First-principles data

Hg$_2$CdMgSe$_4$ (P-1, No. 2) (biaxial ε$_∥$ = -2.4%, (010) plane) was studied in DFT-r2SCAN, where its maximum first-shell Hg–neighbour separation r$_{max}$ equals 2.502 Å and its ε$_⊥$ (normal to the (010) plane) equals 1.879 %.
HgN2 (C2/m) (at 1 GPa) was studied in DFT-PBEsol, where its maximum first-shell Hg–neighbour separation r$_{max}$ equals 3.461 Å and its volume strain ε$_V$ equals -18.21 %.
Hg4ZnSe4Te (Imm2) was studied in DFT-r2SCAN, where its maximum first-shell Hg–neighbour separation r$_{max}$ equals 2.809 Å.
KAgHgS2 (C2/m) (-3% biaxial strain in the (010) plane) was studied in DFT-HSE06, where its maximum first-shell Hg–neighbour separation r$_{max}$ equals 2.539 Å and its ε$_⊥$ (normal to the (010) plane) equals 1.501 %.